Calculated properties

CH₃OH(ads) → CH₃O(ads) + H(ads) on Mo(321) at a F precoverage of 10.8 nm⁻², surface cell area 1.11 nm² by rev-vdW-DF2 (remark: this method missed its lab check on clean surfaces' barriers) → activation barrier from the adsorbed reactant 0.57 eV, reverse activation barrier from the separately adsorbed products 1.44 eV, energy of the transition state less that on the clean surface, both relative to the gas 0.67 eV
surface dissociation step CH₃N(CH)CH₃* + * → CH₃N(CH)CH₂* + H* on Al/Ru-terminated RuAl(110) by optB88-vdW//rev-vdW-DF2 (remark: the same calculation in rev-vdW-DF2 missed its lab check) → activation barrier from the adsorbed reactant 0.74 eV